First-principles data

crystal; symmetry; system; functional; remark; result
pristine MgO (100) facet; -; "C atom (bonded to O and Co; one of 2 alike) of intact adsorbed CoCp(CO)2, at a coverage of 0.71/nm²"; r2SCAN+rVV10; -; "bonded C–O distance 1.16 Å; bonded C–Co distance 1.71 Å; height relative to the topmost heavy atom of the surface before adsorption 2.9 Å"
GaMe3 adsorbed on graphite(0001); -; undissociated, 0.77 molecules/nm²; r2SCAN+rVV10; -; "net atoms-in-molecules (Bader) charge on the adsorbate -0.01 e; ΔΦ 0.07 eV"
corundum (aluminum(III) oxide); -; chlorine dopant on an oxygen site adjacent to the aluminum vacancy, ground-state configuration in each charge state; HSE; "the spin is unsure; not checked against measurements"; "acceptor ionization energy (0/−1) 1.71 eV; dε(0/-1)/dP, referenced to the VBM 7 meV/GPa; shift per unit pressure of the (0/-1) trap depth measured from the conduction band edge, EC − ET 44 meV/GPa"
the reaction Ti(N(CH3)2)4(g) + 2 SiH3Cl(g) → TiSi2(s) + 2 HN(CH3)2(g) + 2 CH3NCH2(g) + 2 H2(g) + 2 HCl(g); -; -; ωB97M(2) with measured sublimation enthalpies and rev-vdW-DF2's formation energy of the solid; the same calculation in ωB97M-V missed its lab check; reaction enthalpy ΔH at T = 298 K 3.06 eV
the gas-phase protolysis Ta(CH3O)5 + HCOOH → Ta(CH3O)4(HCOO) + CH3OH; -; -; ωB97M-V//ωB97X-D3(BJ); this method missed its lab check on transition metals' reaction enthalpies; "reaction enthalpy ΔHr (298 K) -48.0 kJ/mol; molar Gibbs energy change on reaction at 100 °C and a pressure of 1 bar -41.0 kJ/mol; molar Gibbs energy change on reaction at 200 °C and a pressure of 1 bar -39.3 kJ/mol; molar Gibbs energy change on reaction at 300 °C and a pressure of 1 bar -37.7 kJ/mol; molar Gibbs energy change on reaction at 400 °C and a pressure of 1 bar -36.1 kJ/mol"
amorphous-phase Si2N2O; -; reaction Si-N + CH3OH → Si-OCH3 + H-N of one molecule with one Si-N bond, at one Si–N bond (1.73 Å) chosen for its low-lying transition state, where the attacked Si has 1 O and 3 N neighbors and the leaving N has 3 Si, at 93° and 156° to the bond; transition-state theory on r2SCAN+rVV10; "not checked against measurements; a learned potential made the glass; other bonds change too; includes the molecule's move from another atom, where it may react more easily; the attacked bond doesn't fully break; a higher saddle may lie on the way; no tunnelling or back reaction"; "log10 of the frequency factor in s⁻¹ at 25 °C, zero-point term included 14.8; base-10 logarithm of the unimolecular rate constant in s⁻¹ for reaction of the pre-reactive complex at 400 °C 6.1; log10 of the frequency factor in s⁻¹ at 400 °C, zero-point term included 13.8; base-10 logarithm of the unimolecular rate constant in s⁻¹ for reaction of the pre-reactive complex at 900 °C 9.1; log10 of the frequency factor in s⁻¹ at 900 °C, zero-point term included 13.6"
elemental silicon (Si); -; substitutional platinum impurity adjacent to a substitutional selenium impurity, charge 0, spin 1, about C3v symmetry, nucleus: Pt with 3 Si at 2.31 to 2.32 Å and 1 Se at 2.50 Å, part of the defect and with the most spin; HSE; "the ground state is unsure; sensitive to the k-mesh"; "site spin magnetisation (Voronoi-cell integration) 0.501 electrons; s contribution to the site's PAW-sphere spin magnetisation -0.003 electrons; spin-up minus spin-down p occupation in the atom's PAW sphere 0.055 electrons; d contribution to the site's PAW-sphere spin magnetisation 0.150 electrons"
Ga2O3 with an amorphous structure; -; "O atom (neighbours Ga at 1.85 Å (which has 4 O), Ga at 1.88 Å (3 O), Ga at 1.90 Å (5 O); 5.4 Å from the defect) at an O vacancy holding one H (charge 0; as H on metal; the missing O was bonded to 3 Ga; nearest metals Ga at 2.0 Å, Ga at 2.1 Å, Ga at 2.1 Å, Ga at 3.0 Å and Ga at 3.2 Å)"; r²SCAN; "not checked against measurements; a learned potential made the glass; this form is never the stable one in HSE06"; "isotropic component of the ¹⁷O hyperfine tensor -44.5 MHz; oxygen-17 principal hyperfine parameter A of smallest magnitude -34.1 MHz; ¹⁷O hyperfine principal value (intermediate in magnitude) -34.3 MHz; principal ¹⁷O HFCC (largest in magnitude) -65.0 MHz"
dissociation of adsorbed (CH3)3CNH2 into adsorbed CH3C(CH2)(CH3)NH2 and H on C6H6-precovered Mo(110) (1.7 C6H6 per nm²); -; in-plane cell area 1.75 nm²; harmonic transition-state theory on RPBE//rev-vdW-DF2; may be too fast, as any rise to the separated fragments isn't counted; "log10(k1/s⁻¹), forward step, T = 200 °C 3.4; log10(k1/s⁻¹), forward step, T = 300 °C 5.0; log10(k1/s⁻¹), forward step, T = 400 °C 6.1"
amorphous oxide with a metal composition of In:Ga:Zn = 3:2:1; -; "O atom (bonded to 3 In; 2.47 Å from the defect) at interstitial H (charge -1; as H on metal; nearest metals Ga at 1.6 Å, In at 2.3 Å, Zn at 2.7 Å, In at 2.8 Å and In at 3.3 Å)"; r²SCAN; "such values missed their lab check; a learned potential made the glass; usually not the lowest form at this charge"; "¹⁷O quadrupole coupling C_Q (eQV_zz/h) 6.17 MHz; EFG tensor asymmetry 0.38"
an O vacancy near the interface of orthorhombic Hf0.5Zr0.5O2(100) on amorphous Al2O3; -; 5.8 Å into the orthorhombic Hf0.5Zr0.5O2 from interface 2, at a site bonded to 2 Hf + 1 Zr; HSE; "one site in one model; this method missed its lab check"; "Et − EV (+2/+1, o-Hf0.5Zr0.5O2) 3.73 eV; (+2/+1) defect level below EC of o-Hf0.5Zr0.5O2 1.84 eV; E(+2/+1) − EV, with EV of amorphous Al2O3 3.14 eV; conduction band minimum of amorphous Al2O3 minus the (+2/+1) charge transition level 2.30 eV; Et − EV (+1/0, o-Hf0.5Zr0.5O2) 4.12 eV; (+1/0) defect level below EC of o-Hf0.5Zr0.5O2 1.44 eV"
tetragonal hafnium(IV) silicate (HfSiO4); I4_1/amd; manganese dopant on a hafnium site, M_tot = 4 μ_B at q = -1, M_tot = 5 μ_B at q = -2; HISS; such values missed their lab check; "free-to-bound emission linewidth at 0 K (electron capture in charge state -1) 0.65 eV; PL band width W(0 K) for hole capture by the -2 state 0.55 eV"
AlAs(110) clean surface; -; neutral O atom on As's site, A = 1.36 nm² per surface cell; r2SCAN+rVV10; "includes a rearrangement of the surface; the dopant has lost some of that site's bonds"; "QTAIM charge of the O atom in the second atomic layer -1.81 e; q_Bader(O), third atomic layer -1.82 e"
α-quartz germanium(IV) oxide; P3_121; diffusion of interstitial copper, path: the lowest for long-range travel along one line, charge +2; r²SCAN; "a rival form or path lies close; the supercell may bias an open shell's anisotropy; not checked against measurements"; "dE_m/dε for in-plane biaxial strain, (001) plane (ε > 0 in tension) 1 meV/%; min. dE_m/dε over orientations (uniaxial stress ∥ [100], tensile ε > 0) -7 meV/%; highest change in migration barrier per unit tensile strain over all orientations, uniaxial stress along [100] 13 meV/%"
an intermediate of the gas-phase oxidative addition MoHCp(CO)2 + CH4 → MoH2(CH3)Cp(CO)2; -; singlet, with both the old and the new bonds, off the path; PBE0-D3(BJ)//ωB97X-D3(BJ); not checked against measurements; H(298 K) − ΣH(free reactants, 298 K) -44.9 kJ/mol
bare β-Si3N4(0001); -; Al atom (bonded to 3 C, and to N of the surface) of intact adsorbed AlEt3, coverage 0.67 per nm²; HSE06 ΔSCF on r2SCAN+rVV10 geometries; "its lab check passed, but had no case like this; the surface is metastable, as it has a lower form; its calibration, in a metal, may not carry over; at best metastable, as a reacted form is lower"; EB(Al 2p3/2) (adsorbate-free surface E_vac = 0, calibrated to one experimental line) 79.34 eV
near-interface V_Ga for SiO2 on polar-face Al0.25Ga0.75N; -; 0.8 Å into the Al0.25Ga0.75N from interface 1, the metal face, (0001), of Al0.25Ga0.75N against SiO2, at a site bonded to 3 N + 1 O; TASK; "one site in one model; the defect moves or rebonds away from this site; includes a wider rearrangement of the stack; not converged with the cell's size; the same calculation in HSE06 missed its lab check"; "effective electron correlation energy, U_eff, of the defect in charge state +3 2.32 eV; effective electron correlation energy, U_eff, of the defect in charge state +2 0.04 eV"
single zinc atom on the (100) face of silver; -; -; transition-state theory on RPBE with r2SCAN+rVV10's prefactor; "the same calculation in r2SCAN+rVV10 missed its lab check on barriers; the prefactor is assumed, and may be tenfold off"; "adatom-surface atom exchange rate per path at 25 °C 1.6e+07 s⁻¹; adatom-surface atom exchange rate per path at 100 °C 2e+08 s⁻¹; adatom-surface atom exchange rate per path at 250 °C 3.5e+09 s⁻¹; adatom-surface atom exchange rate per path at 400 °C 1.7e+10 s⁻¹"
NF3 on fluorinated cubic bixbyite In2O3(111) with F_br at 3.4 nm⁻²; -; coverage 0.56 per nm², reacted: split into NO (with O from the surface, unbound) and 3 × F (on In), 3 F-N bonds opened; RPBE-D3//r2SCAN+rVV10; "not checked against measurements; other products may be lower"; reactive chemisorption energy, gas-phase reference (negative = exothermic) -4.02 eV
reaction Rh(EtCp)(cod)* → Rh(cyclo[C(CHCH3)CHCHCHCH])(cod)* + H* on Rh(111) precovered with 7.6 O per nm²; -; 1.57 nm² cell, cod: 1,5-cyclooctadiene; harmonic transition-state theory on optB88-vdW//rev-vdW-DF2; "the same calculation in rev-vdW-DF2 missed its lab check on clean surfaces' barriers; includes a transfer of charge that depends on the cell, and is probably overstated; the layer has a lower arrangement that the search missed; the layer rearranges into a higher form than its reference, and a lower one may exist; the search may have missed a lower arrangement of the layer; may be too fast, as any rise to the separated fragments isn't counted"; "log10(k1/s⁻¹), forward step, T = 200 °C 1.8; log10(k1/s⁻¹), forward step, T = 300 °C 3.6; log10(k1/s⁻¹), forward step, T = 400 °C 4.9"
aluminium nitride (AlN); -; technetium dopant on an aluminum site, charge -1, spin 5/2, about C3v symmetry, nucleus: Al with 4 N at 1.85 to 1.90 Å, 3.07 Å from the atom with the most spin, mean of 3 alike; PBEsol on HSE06 geometries; the isotropic part lacks core polarization; "²⁷Al Fermi contact coupling A_iso 3.32 MHz; ²⁷Al anisotropic hyperfine constant b (A∥ = a + 2b) 0.43 MHz"
α-cristobalite SiO2(101) with 4.9 NH2 per nm²; -; etch step (*O)3Si(NH2) + HF(g) + H2O(g) → (*O)3SiF + H2O(g) + NH3(g) (HF replacing NH2, with H2O as the proton's relay), 1.63 nm² cell; rev-vdW-DF2//r2SCAN+rVV10; "r2SCAN+rVV10 missed its lab check on barriers; the surface is metastable, as it has a lower form"; "ΔE‡ relative to the adsorbed reactants 0.74 eV; ΔETS vs. isolated reactants -0.54 eV; reverse activation energy relative to the adsorbed products 0.87 eV; max(E_later − E_earlier) over all pairs of states on the reaction pathway, desorption included 0.81 eV"
the gas-phase dissociation AsMe2(NHtBu) → AsMe2 + NHtBu; -; -; r2SCAN-D4//ωB97X-D3(BJ); not checked against measurements; bond dissociation energy at 0 K 2.47 eV
Mg-doped Σ11 (332)[1-10] symmetric tilt grain boundary in fcc Cu; -; areal solute density 1/1.20 nm⁻²; GGA-PBEsol; the same calculation in r2SCAN missed its lab check; solute segregation energy to the lowest-energy site from a substitutional site in bulk Cu (negative if bound) -0.51 eV